## W-site P at the symmetric tilt grain boundary with (114) boundary plane and [11̄0] tilt axis in C11b WSi₂, solute on the most highly compressed W site, 0.82 nm² of boundary per solute atom
r²SCAN results
remark: not checked against measurements
impurity segregation energy with respect to a substitutional lattice site in bulk WSi₂ (negative if bound): -0.90 eV